DFT results

ωB97X-D3(BJ) predicts that the reactant-complex minimum on the gas-phase potential energy surface for the protolysis InF3 + HN(CH3)2 → In(N(CH3)2)F2 + HF (total electron spin 0) has a In-F distance (bond that the reaction breaks) of 1.95 Å, a In-F Mayer bond order (bond that the reaction breaks) of 0.82, a H-N distance (bond that the reaction breaks) of 1.02 Å, a H-N Mayer bond order (bond that the reaction breaks) of 0.95, a In-N distance (bond that the reaction forms) of 2.23 Å and a In-N Mayer bond order (bond that the reaction forms) of 0.45.